Calculated properties

| Crystal | Space group | Case | Method | Remark | Result |
|---|---|---|---|---|---|
| bare cubic TaN(100), distorted | - | O atom (in CH3O; bonded to C, and to Ta of the surface) of reacted SiMe3(OMe) (split into C3H9Si (on N) and CH3O (on Ta)), coverage 0.65 per nm² | PBEsol ΔSCF on r2SCAN+rVV10 geometries | its lab check passed, but had no case like this; the thin slab distorts; the surface is metastable, as it has a lower form; the slab is probably too thin, so it may be 0.4 eV off; other products may be lower | O 1s core-level binding energy relative to EF (calibrated against one experimental peak) 531.61 eV |
| 4H-SiC | P63mc | Si on C's site next to Ti on Si's site, 4H polytype, charge 0, C3v symmetry | PBEsol at r2SCAN's lattice | - | mean Si–Si distance (defect Si to 3 neighbours) 2.188 Å |
| amorphous Ta48Ti12N40 (a-Ta48Ti12N40) | - | melt-quenched, static structure | r2SCAN + Kubo-Greenwood on PBEsol geometries | this method missed its lab check on glasses; one sample is partly crystalline; a learned potential made the glass | electrical resistivity in the T → 0 limit 235 uOhm cm |
| individual Ni atom on the (0001) surface of Hf | - | - | GGA-PBEsol | - | distance to the closest Hf atom at the transition state for the easiest surface hop 2.42 Å; adatom height at the transition state of the easiest hop, relative to the clean surface's outermost atom 1.72 Å; magnitude of the adatom's Hirshfeld magnetic moment (spin only) at the easiest hop's transition state 0.00 μB |
| an O dangling bond (backed by one Si) near the interface of SiO2 on Si0.75Ge0.25(110) strained to Si | - | 5.7 Å into the amorphous SiO2 from interface 1, total charge 0, reaction: O-H + H′2 → O-H′ + HH′ | r2SCAN+rVV10 | one path at one site in one model; the same calculation in HSE06 missed its lab check | ETS − EIS 2.72 eV; activation energy of the reverse reaction 2.72 eV; EFS − EIS 0.00 eV |
| amorphous In-Ga-Zn oxide (In:Ga:Zn = 5:1:6) | - | In atom (bonded to 5 O at 2.09 to 2.36 Å), defect-free, quenched sample 6 | r2SCAN with semicore states | such values missed their lab check, which had only other elements; a learned potential made the glass | ¹¹⁵In NQCC (C_Q) -203 MHz |
| free-standing Hf0.5Zr0.5O2 slab (parent phase: monoclinic P21/c, orientation: (-111), cation layers: 6) | - | alternate hafnium and zirconium planes, bare faces, 2 lanthanum in place of hafnium and 1 oxygen vacancy per 44 Å² cell, dopants in the first cation layer from the surface | r2SCAN+rVV10 | not checked against measurements | mean change on doping in the bond vectors of cation layer 1, counted from the face near the dopants 0.55 Å; mean change on doping in the bond vectors of cation layer 2, counted from the face near the dopants 0.09 Å; mean change on doping in the bond vectors of cation layer 3, counted from the face near the dopants 0.02 Å; mean change on doping in the bond vectors of cation layer 4, counted from the face near the dopants 0.01 Å; mean change on doping in the bond vectors of cation layer 5, counted from the face near the dopants 0.00 Å; mean change on doping in the bond vectors of cation layer 6, counted from the face near the dopants 0.00 Å |
| transition state for diffusion of O into the Si-terminated C49-TiSi2(021) surface | - | axes a < c < b, 1.2 O atoms/nm², between its most stable site on the surface and that up to 2.37 Å deep | rev-vdW-DF2 | the real surface would probably be partly covered by its own adatoms; the saddle leads to a state with a displaced host atom | height h of O above the top atoms of the bare surface -2.01 Å; nearest-neighbor O–Si distance 1.71 Å; nearest-neighbor O–Ti distance 2.01 Å; Bader charge on O -1.62 e |
| amorphous indium-zinc oxide (1:1 In:Zn) | - | Zn atom (bonded to 4 O at 1.92 to 2.07 Å), pristine structure from quench run 5 | r2SCAN with semicore states | such values missed their lab check; a learned potential made the glass; the sign means little, as η is near 1 | QCC C_Q for Zn-67 -18.1 MHz |
| ZB InP | - | vacancy on the In sublattice paired with a S dopant on a P site, lowest-energy configuration for each charge state | HSE | the spin is unsure; it may have changed its form | E_f(ε) − E_f(0) for charge state q = 0, biaxial strain ε = -2% in the (001) plane, most favorable orientation -135 meV |
| amorphous multicomponent oxide with In, Ga and Zn cations in a mole ratio of 3:1:1 | - | O atom (bonded to 1 In and 2 Ga; 3.04 Å from the defect) at an O vacancy holding two H (charge 0; as two H on metals; the missing O was bonded to 1 In and 2 Ga; nearest metals Ga at 2.0 Å, Ga at 2.2 Å, In at 2.7 Å, In at 3.4 Å and In at 3.6 Å) | r²SCAN | such values missed their lab check; a learned potential made the glass | oxygen-17 quadrupolar coupling C_Q 5.55 MHz; electric-field-gradient (EFG) asymmetry η 0.36 |
| amorphous multicomponent oxide with In, Ga and Zn cations in a mole ratio of 2:3:1 | - | O atom (neighbours Zn at 1.96 Å (which has 4 O), Ga at 2.03 Å (5 O), In at 2.11 Å (6 O), In at 2.33 Å (6 O)), pristine, quenched model 6, 1 eV broadening, energies calibrated against the measured ZnO peak | r2SCAN with a full core hole | such values missed their lab check; a learned potential made the glass | O K-edge onset energy (σ = 0.25 Mb) 532.00 eV; intensity-weighted mean energy of the O K-edge absorption (528–548 eV) 538.50 eV; oxygen K-edge absorption peak energy (1st of 4 peaks) 533.7 eV; O K-edge XAS peak position (peak 2 of 4) 536.7 eV; E_peak (O K-edge absorption, peak 3 of 4) 540.1 eV; O K-edge NEXAFS peak position (4th of 4) 544.5 eV |